Computed values

At the r²SCAN level, the (112) face of Ba$_{2}$AgGaO$_{4}$ in P4/mmm shows a surface energy γ of 0.80 J/m².
At the r²SCAN level, Pr$_{4}$Ru$_{3}$Rh$_{12}$Hg$_{9}$B$_{8}$ in P6/mmm shows a cell volume per atom of 16.7 Å³/atom.
According to r²SCAN, the (110) face of Ca$_{7}$Ta$_{16}$TeO$_{48}$ in I4/mmm (remark: may be polar) has a surface energy γ of 1.30 J/m².
According to LDA, CoBe$_{2}$ in Cmmm (compare: elements) has a DFT-LDA atomic volume of 7.98 Å³/atom, a formation energy in the local density approximation of -0.310 eV per atom and a highest LDA on-site magnetic moment of 0.00 μB.
According to r²SCAN, the (210) face of Mo$_{3}$Zn in Pm$\bar{3}$n has a surface energy γ of 2.78 J/m².
According to r²SCAN, NiCu$_{4}$Zn in C2 has a mass per unit volume of 9.09 g/cc, a decomposition energy ΔE$_{d}$ (compound minus competing phases) of 31 meV atom⁻¹, a cohesive energy per atom of 3.67 eV per atom and a Fermi-level density of states of 0.34 per eV per atom.
At the r²SCAN level, LiBeVO$_{4}$ in I$\bar{4}$ shows a theoretical bandgap energy of 4.02 eV.
At the r²SCAN level, CaPr5C2Br9 in Cm shows a mass per unit volume of 4.41 g/cc and a decomposition energy ΔE$_{d}$ (compound minus competing phases) of 142 meV atom⁻¹.
According to GGA-PBEsol, indium(III) tungstate in P2$_{1}$3 has a G of 22 GPa and a Young's modulus of 55 GPa.
At the r²SCAN level, Li2Al2W3TeO16 in Cmm2 shows an ε$_{elec}$ from r2SCAN of 4.74.
At the r²SCAN level, TaNb$_{2}$O$_{7}$F in Pmmn shows a G of 58 GPa and a Young's modulus of 153 GPa.
At the GGA-PBEsol level, ScHfN$_{2}$ in R$\bar{3}$m shows a bulk modulus of 246 GPa.
According to HSE, La$_{2}$NdCuAl$_{2}$O$_{9}$ in C2/c (remark: 4f levels left out) has a theoretical bandgap energy of 2.20 eV.
At the BEEF-vdW, on RPBE's structures level, the (001) face of Pt$_{4}$Ga$_{2}$AlGe in Pmn2$_{1}$ (slab: large) shows a BEEF-vdW-computed energy of adsorption for CO of -0.62 eV.
At the r²SCAN level, MgFeIr in P4/nmm shows a heat of formation of -0.25 eV per atom.
At the r²SCAN level, Ni$_{2}$GeSi in P2$_{1}$/c shows a magnetization M of 0.00 μ_B/atom.